Computed values

(10-10) Mo3V3Si2 surface (R32), 5.8 Å thick film; DFT-r2SCAN; average nearest-neighbor distance 2.427 angstrom; height difference between the highest and lowest nuclei in the film 4.496 angstrom; minimum nearest-neighbour distance 2.336 angstrom
(10-11) Mo2Ti surface (P-3m1), 8.9 Å thick film; DFT-r2SCAN; average nearest-neighbor distance 2.605 angstrom; height difference between the highest and lowest nuclei in the film 7.607 angstrom; minimum nearest-neighbour distance 2.477 angstrom
TaW4Mo (P21/m), (010) surface, 8.9 Å film; DFT-r2SCAN; average nearest-neighbor distance 2.683 angstrom; height difference between the highest and lowest nuclei in the film 6.731 angstrom; minimum nearest-neighbour distance 2.650 angstrom
(11-20) NiLaO6I surface (P312), 10.4 Å thick film; DFT-HSE06; average nearest-neighbor distance 1.891 angstrom; height difference between the highest and lowest nuclei in the film 9.310 angstrom; minimum nearest-neighbour distance 1.789 angstrom
(11-20) MoZnN2 surface (P6_3/mmc), 7.2 Å thick film; DFT-r2SCAN; average nearest-neighbor distance 1.921 angstrom; height difference between the highest and lowest nuclei in the film 6.166 angstrom; minimum nearest-neighbour distance 1.867 angstrom
PtPd3Te8 (P-3m1), (10-10) surface, 10.5 Å film; DFT-r2SCAN; average nearest-neighbor distance 2.664 angstrom; height difference between the highest and lowest nuclei in the film 9.283 angstrom; minimum nearest-neighbour distance 2.655 angstrom
Si4CGe3 (P3m1), (11-20) surface, 7.4 Å film; DFT-r2SCAN; average nearest-neighbor distance 2.179 angstrom; height difference between the highest and lowest nuclei in the film 6.610 angstrom; minimum nearest-neighbour distance 1.789 angstrom
Ag3AuBa3, slab model of the (100) surface, around 11 Å in thickness, indices relative to the ordered structure's axes, outermost Ag exchanged for Cd; DFT-PBEsol; average nearest-neighbor distance 3.017 angstrom; thickness t measured between outermost atomic centres 9.767 angstrom; distance from a substituted site to the nearest host atom in the film 2.778 angstrom
(001) BiPtSb surface (P2_13), 9.9 Å thick film; DFT-r2SCAN; average nearest-neighbor distance 2.662 angstrom; height difference between the highest and lowest nuclei in the film 8.157 angstrom; minimum nearest-neighbour distance 2.612 angstrom
(100) RhIrBaSi2 surface (I-4m2), 6.1 Å thick film; DFT-r2SCAN; average nearest-neighbor distance 2.549 angstrom; height difference between the highest and lowest nuclei in the film 5.177 angstrom; minimum nearest-neighbour distance 2.276 angstrom
(010) LiRb2As surface (Cmcm), 8.2 Å thick film; DFT-PBEsol; average nearest-neighbor distance 2.822 angstrom; height difference between the highest and lowest nuclei in the film 7.555 angstrom; minimum nearest-neighbour distance 2.384 angstrom
(110) AgPdSrBa surface (F-43m), 13.5 Å thick film; DFT-r2SCAN; average nearest-neighbor distance 3.165 angstrom; height difference between the highest and lowest nuclei in the film 11.68 angstrom; minimum nearest-neighbour distance 3.010 angstrom
(110) Heusler PbPd2Sc surface, 7.0 Å thick film; DFT-r2SCAN; average nearest-neighbor distance 2.811 angstrom; height difference between the highest and lowest nuclei in the film 5.172 angstrom; minimum nearest-neighbour distance 2.764 angstrom
(010) UAs2 surface (Pnma), 5.7 Å thick film; DFT-PBEsol; average nearest-neighbor distance 2.681 angstrom; height difference between the highest and lowest nuclei in the film 4.556 angstrom; minimum nearest-neighbour distance 2.458 angstrom
In3Ga2Te3Se2 (I4/mmm), (100) surface, 8.3 Å film; DFT-PBEsol; average nearest-neighbor distance 2.711 angstrom; height difference between the highest and lowest nuclei in the film 8.368 angstrom; minimum nearest-neighbour distance 2.457 angstrom
(100) AlB5N6 surface (C2), 11.9 Å thick film; DFT-HSE06; average nearest-neighbor distance 1.553 angstrom; height difference between the highest and lowest nuclei in the film 10.82 angstrom; minimum nearest-neighbour distance 1.488 angstrom
(110) In2NiPd surface (Fm-3m), 6.8 Å thick film; DFT-r2SCAN; average nearest-neighbor distance 2.702 angstrom; height difference between the highest and lowest nuclei in the film 4.825 angstrom; minimum nearest-neighbour distance 2.599 angstrom
(110) Zn4PtY5 surface (P4/mmm), 7.5 Å thick film; DFT-r2SCAN; average nearest-neighbor distance 2.986 angstrom; height difference between the highest and lowest nuclei in the film 5.033 angstrom; minimum nearest-neighbour distance 2.832 angstrom
BaDy2NiO5 (Immm), (100) surface, 7.5 Å film; DFT-PBEsol; average nearest-neighbor distance 2.170 angstrom; height difference between the highest and lowest nuclei in the film 6.221 angstrom; minimum nearest-neighbour distance 1.934 angstrom
(001) ScYSb2 surface (Pmmn), 8.4 Å thick film; DFT-r2SCAN; average nearest-neighbor distance 2.944 angstrom; height difference between the highest and lowest nuclei in the film 6.615 angstrom; minimum nearest-neighbour distance 2.942 angstrom
(11-20) NiFe2Mn surface (P3m1), 4.9 Å thick film; DFT-r2SCAN; average nearest-neighbor distance 2.434 angstrom; height difference between the highest and lowest nuclei in the film 4.418 angstrom; minimum nearest-neighbour distance 2.395 angstrom
WO2F2 (Cc), ultrathin sheet, 1-layer-thick film; r2SCAN+rVV10; average nearest-neighbor distance 1.808 angstrom; thickness t measured between outermost atomic centres 3.659 angstrom; lattice constant a 3.872 angstrom; lattice parameter b 7.667 angstrom
GdAlO3 perovskite (Pnma), (100) surface, 8.0 Å film; DFT-PBEsol; average nearest-neighbor distance 1.942 angstrom; height difference between the highest and lowest nuclei in the film 7.162 angstrom; minimum nearest-neighbour distance 1.819 angstrom
millerite (NiS) (R3m), (11-20) surface, 4.7 Å thick film; DFT-r2SCAN; average nearest-neighbor distance 2.205 angstrom; height difference between the highest and lowest nuclei in the film 3.353 angstrom; minimum nearest-neighbour distance 2.196 angstrom
(110) ordered Sr1.5Ca0.5Zn surface (P4/mmm), 5.5 Å thick film; DFT-r2SCAN; average nearest-neighbor distance 3.248 angstrom; height difference between the highest and lowest nuclei in the film 3.001 angstrom; minimum nearest-neighbour distance 3.131 angstrom
(110) Au2V3 surface (I4/mmm), 6.5 Å thick film; DFT-r2SCAN; average nearest-neighbor distance 2.532 angstrom; height difference between the highest and lowest nuclei in the film 4.525 angstrom; minimum nearest-neighbour distance 2.418 angstrom
Ag3Pd, slab model of the (100) surface, approximately 12 Å in thickness, {0001}-oriented in the parent hexagonal frame, zinc in place of the outermost silver; DFT-PBEsol; average nearest-neighbor distance 2.685 angstrom; thickness t measured between outermost atomic centres 9.099 angstrom; distance from a substituted site to the nearest host atom in the film 2.582 angstrom
Sr6RhGa2 (P-62m), (10-10) surface, 15.3 Å film; DFT-r2SCAN; average nearest-neighbor distance 3.192 angstrom; height difference between the highest and lowest nuclei in the film 15.27 angstrom; minimum nearest-neighbour distance 2.996 angstrom
(001) Ag2TeO3 surface (P2_1/c), 10.8 Å thick film; DFT-r2SCAN; average nearest-neighbor distance 2.023 angstrom; height difference between the highest and lowest nuclei in the film 9.421 angstrom; minimum nearest-neighbour distance 1.864 angstrom
(101) Ti5Se4 surface (I4/m), 9.7 Å thick film; DFT-r2SCAN; average nearest-neighbor distance 2.526 angstrom; height difference between the highest and lowest nuclei in the film 8.481 angstrom; minimum nearest-neighbour distance 2.426 angstrom
(001) orthorhombic perovskite VScO3 surface, 7.5 Å thick film; DFT-r2SCAN; average nearest-neighbor distance 1.968 angstrom; height difference between the highest and lowest nuclei in the film 6.649 angstrom; minimum nearest-neighbour distance 1.868 angstrom
CaMgGa2 (Fm-3m), (110) surface, 4.9 Å film; DFT-r2SCAN; average nearest-neighbor distance 2.828 angstrom; height difference between the highest and lowest nuclei in the film 3.506 angstrom; minimum nearest-neighbour distance 2.639 angstrom